Simulation summary

When Mg4ZnS2Te3 (R3m) is calculated with PET-OMat-S (machine-learned potential), the formation energy is -0.96 eV/atom.
When Mo3Ta2W2 (C2/m) is calculated with EAM (force field), the K0 is 255 GPa.
We ran PBEsol on Cd3MgSn2O8 (Pm) and found that its formation energy is -1.63 eV/atom.
We ran HSE06 on C6Si5Ti (P3m1) and found that its calculated electronic band gap is 1.76 eV.